{"formula": "one Rh atom dissolved in the fluorosilicate dielectric (SiOF) with 7% F", "case": "charge state 0, averaged over cells", "xc": "r²SCAN", "remark": "not checked against measurements; the glass is a bond-switching model", "energy barrier to migrate 10 Å from the most stable site [eV]": 0.83}
{"formula": "gas-phase dissociation GeF4(OMe2) → GeF4 + Me2O", "xc": "B2GP-PLYP-D3(BJ)//ωB97X-D3(BJ)", "remark": "not checked against measurements", "bond dissociation energy (BDE) at 0 K [eV]": 0.47}